Simulation summary

Q: What does MACE-MPA-0 (machine-learned potential) give for Ru3Sc2Si3Ti (Amm2)?
A: The Hill-averaged shear modulus G_H is 77.71 GPa, the VRH-averaged elastic modulus E is 200.6 GPa, the Poisson's ratio (Hill) is 0.290, the longitudinal wave velocity of the polycrystalline aggregate is 6.424 km s⁻¹, the transverse wave speed c_T in a polycrystalline solid is 3.491 km s⁻¹ and the Θ_D (elastic) is 468.1 K.

Q: What does DFT-r2SCAN give for BiO4Sc (Cmmm)?
A: The Hill-averaged shear modulus G_H is 79.32 GPa, the VRH-averaged elastic modulus E is 205.2 GPa, the Poisson's ratio (Hill) is 0.294, the longitudinal wave velocity of the polycrystalline aggregate is 6.306 km s⁻¹, the transverse wave speed c_T in a polycrystalline solid is 3.408 km s⁻¹ and the Θ_D (elastic) is 483.0 K.

Task: estimate the PET-OMat-S (machine-learned potential) result for Mo4CoGaSe2S6 (R3m).
Answer: Hill-averaged shear modulus G_H 43.71 GPa, VRH-averaged elastic modulus E 116.3 GPa, largest normal-mode wavenumber at the simulation cell's Brillouin-zone center 508.6 cm^-1, mixing enthalpy with respect to F-43m Mo4CoGaS8 and F-43m Mo4CoGaSe8 8.586 meV/atom, Poisson's ratio (Hill) 0.330 and longitudinal wave velocity of the polycrystalline aggregate 5.529 km s⁻¹

Q: What does SevenNet-l3i5 (machine-learned potential) give for AuCoS2 (P63/mmc)?
A: The Hill-averaged shear modulus G_H is 32.84 GPa, the VRH-averaged elastic modulus E is 87.90 GPa, the single-crystal elastic constant C11 is 110.2 GPa, the single-crystal elastic constant C12 is 51.22 GPa, the single-crystal elastic constant C13 is 74.66 GPa and the single-crystal elastic constant C33 is 284.6 GPa.